The reaction O-H* + HfCp(NMe2)3 → O-Hf(C5H5)(NMe2)2* + HNMe2 (HfCp(NMe2)3 = (cyclopentadienyl)tris(dimethylamido)hafnium) at a full inhibitor layer of trimethoxy(phenyl)silane (bound by SiPh(OMe)3 + H* → SiC8H11O2* + CH4O; 2.5 per nm²), less one molecule per cell, on amorphous HfO2 with 6.7 OH per nm² (1.19 nm² cell) was studied in ωB97M-V//r2SCAN+rVV10 (remark: not checked against measurements; a surface atom is drawn up, over an unknown barrier; an unconfirmed saddle; one patch of a glass that a learned potential made; the reference layer relaxed to a lower form; the top may be a constrained point on the way into the layer), where its transition-state energy (relative to the separated reactants) equals 0.15 eV, its activation barrier (from the adsorbed state) equals 1.41 eV and its shift of the transition-state energy by the inhibitor (inhibited less uninhibited surface, each at its best site) equals 1.96 eV. The reaction HfCp2Me2 → Hf(C5H5)2Me* + Me* (HfCp2Me2 = bis(cyclopentadienyl)dimethylhafnium) at a full inhibitor layer of pyridine (bound by pyridine → C5H4N* + ½ H2; 4.7 per nm²), less one molecule per cell, on clean (111) surface of copper (1.48 nm² cell) was studied in rev-vdW-DF2//r2SCAN+rVV10 (remark: not checked against measurements; from a constrained structure, not a true saddle; its electronic state is in doubt), where its transition-state energy (relative to the separated reactants) equals 1.22 eV, its activation barrier (from the adsorbed state) equals 1.82 eV and its shift of the transition-state energy by the inhibitor (inhibited less uninhibited surface, each at its best site) equals 1.21 eV. The reaction HfCl4 → HfCl3* + Cl* at a full inhibitor layer of aniline (bound by aniline → C6H6N* + ½ H2; 3.5 per nm²) on W(110) with a (2×1) overlayer of 0.5 ML O in threefold hollow sites (1.70 nm² cell) was studied in rev-vdW-DF2//r2SCAN+rVV10 (remark: not checked against measurements; the top may be a constrained point on the way into the layer), where its transition-state energy (relative to the separated reactants) equals 1.24 eV and its activation barrier (from the adsorbed state) equals 1.57 eV. Within rev-vdW-DF2//r2SCAN+rVV10, the reaction [C3H7O]* + MoCl5 → Cl* + [C3H7O]MoCl4 at a full inhibitor layer of isopropanol (bound by iPrOH → C3H7O* + ½ H2; 5.0 per nm²) on TiN (100), bare (1.78 nm² cell) (remark: not checked against measurements; from a constrained structure, not a true saddle) is found to have a transition-state energy (relative to the separated reactants) of 1.26 eV. The reaction O-H* + Ru(tmm)(CO)3 → O-Ru(CO)3(tmm·H)* (Ru(tmm)(CO)3 = tricarbonyl(trimethylenemethane)ruthenium) at a full inhibitor layer of benzoic acid (bound by PhCOOH + OH* → C7H5O2* + H2O; 3.4 per nm²) on amorphous SiO2 with 4.1 OH per nm² (1.45 nm² cell) was studied in ωB97M-V//r2SCAN+rVV10 (remark: not checked against measurements; from a constrained structure, not a true saddle; one patch of a glass that a learned potential made; other bonds change too; the slab has a lower form), where its transition-state energy (relative to the separated reactants) equals 2.36 eV, its activation barrier (from the adsorbed state) equals 3.07 eV and its shift of the transition-state energy by the inhibitor (inhibited less uninhibited surface, each at its best site) equals 2.23 eV. Within r2SCAN+rVV10, the reaction Ru(tmm)(CO)3 → Ru(tmm)(CO)2* + CO* (Ru(tmm)(CO)3 = tricarbonyl(trimethylenemethane)ruthenium) at a full inhibitor layer of benzenethiol (bound by PhSH → C6H5S* + ½ H2; 1.9 per nm²), less one molecule per cell, on clean (0001) surface of ruthenium (1.57 nm² cell) (remark: not checked against measurements; an unconfirmed saddle; the inhibitors move aside, over an unknown barrier) is found to have a transition-state energy (relative to the separated reactants) of -3.66 eV, an activation barrier (from the adsorbed state) of 0.05 eV and a shift of the transition-state energy by the inhibitor (inhibited less uninhibited surface, each at its best site) of 0.28 eV.